First-principles data

formula & space group & case & method & calculated energy band gap [eV] \\
\hline
CaRhP(001) surface & No. 198 & film thickness 12.3 Å & PBEsol & 0.00 \\